Simulation summary

formula, case, method, remark, result
gas-phase oxidative addition MoCp2 + GeH4 → MoH(GeH3)Cp2, -, transition-state theory with Eckart tunneling on ωB97M-V//ωB97X-D3(BJ), "this method missed its lab check on rates; spin-contaminated; needs a change of spin, so may be far slower; another path, which needs no crossing of spins, may set the rate; may be far slower at low pressure", log10 of the singlet-channel reaction efficiency k/k_coll at 100 °C in the high-pressure limit -8.2; log10 of the singlet-channel reaction efficiency k/k_coll at 200 °C in the high-pressure limit -7.2; log10 of the singlet-channel reaction efficiency k/k_coll at 300 °C in the high-pressure limit -6.5; log10 of the singlet-channel reaction efficiency k/k_coll at 400 °C in the high-pressure limit -6.0
macedonite (lead titanate), Ru_Ti center, DD-RSH-CAM, less sure for a partly filled d or f shell; a charge may not be stable, charge-state transition level (2−/4−) under the CBM 0.11 eV